When NbPd₂Al (P4/mmm, tetragonal) is calculated with DFT (LDA), the lowest optical phonon at the zone centre (negative if imaginary) is 119.1 cm⁻¹. We ran hybrid DFT (HSE06) on W₂IrRh (Pmm2, orthorhombic) and found that its lowest optical phonon at the zone centre (negative if imaginary) is 62.80 cm⁻¹. When LiSiNO (Pmmn, orthorhombic) is calculated with SCAN+rVV10, the mean electron effective mass is 0.54 electron masses. We ran DFT (PBEsol) on Mg₃SnS₄ (P4/mmm, tetragonal) (+5.4% shear strain between [100] and [001]) and found that its density of states within about 0.2 eV of the Fermi level is 0.023 states/eV per atom, its energy relative to the unstrained cell is 6.034 meV/atom and its shear stress is 1.856 GPa. We ran DFT (r2SCAN) on BaMnWO₆ (P312, trigonal) (+2% uniaxial strain along [11-20], other dimensions held) and found that its largest spin moment on one atom is 2.673 μB, its energy relative to the unstrained cell is 3.866 meV/atom and its uniaxial stress, positive in tension is 4.244 GPa. When Hf₂TiS₆ (P3̄m1, trigonal) (+1% biaxial strain in the (0001) plane) is calculated with rVV10, the volume is 22.0 Å³ per atom. When Ti₃Mg₂ (R3̄m, rhombohedral) (-1.6% biaxial strain in the (0001) plane) is calculated with DFT (r2SCAN), the lowest optical phonon at the zone centre (negative if imaginary) is 169.6 cm⁻¹. We ran DFT (PBEsol) on B2CO (I-42d) (at 10 GPa) (remark: without LO-TO splitting) and found that its highest zone-center phonon frequency is 1246 cm⁻¹.